Computed values

At the LAK on r2SCAN geometries level, an H atom (neighbours Ga at 1.56 Å (which has 4 O); nearest O at 2.62 and 2.68 Å) at an O vacancy holding one H (charge -1; as H on metal; the missing O was bonded to 1 In and 3 Ga; nearest metals Ga at 2.0 Å, Ga at 2.2 Å, Ga at 2.5 Å, In at 2.5 Å and In at 2.9 Å) in amorphous InGaZnO$_4$ (remark: such values missed their lab check, which had only other elements; a learned potential made the glass; metals trap two of the electrons, and in HSE06 such forms are almost never as stable as charge +1) shows a nuclear quadrupole coupling constant C_Q of ²H of 0.078 MHz and an EFG asymmetry parameter η of 0.04.